DFT results

Task: estimate the DFT-PBEsol result for CsZnP in #194.
Answer: density 4.629 g/cm³, mean distance to the nearest neighbour 2.802 Å, lattice constant a 4.073 Å, lattice constant c 11.45 Å and mean distance from P to its 3 nearest neighbours 2.352 Å